{"compound": "hafnium oxide", "space_group": "Pca2_1", "system": "oxygen self-interstitial (O(i)), charge -1, spin 1/2, about C1 symmetry, nucleus: O with 3 Hf at 2.01 to 2.22 Å, 3.93 Å from the atom with the most spin", "method": "r2SCAN on HSE06 geometries", "remark": "this charge is never the stable one; the electron may be partly the host's own", "nuclear quadrupole coupling constant of ¹⁷O [MHz]": 1.89, "∫(ρ↑ − ρ↓) dV over the atom's Voronoi cell [electrons]": 0.022}
{"compound": "alpha-quartz SiO2", "space_group": "P3221", "system": "vacancy of Si next to interstitial Li, charge -2, spin 1/2, about C1 symmetry, nucleus: O with 2 Si at 1.61 to 1.64 Å, 2.62 Å from the atom with the most spin", "method": "r2SCAN on HSE06 geometries", "remark": "HSE06, which gave the structure, may spread the hole too far", "nuclear quadrupole coupling constant of ¹⁷O [MHz]": -5.29, "∫(ρ↑ − ρ↓) dV over the atom's Voronoi cell [electrons]": 0.015}